MgZnSi2As4 in I-4 by DFT (r2SCAN) → bulk modulus 71 GPa
CsSb2O4(PO4) in C2/m by r2SCAN+rVV10 → bulk modulus 83 GPa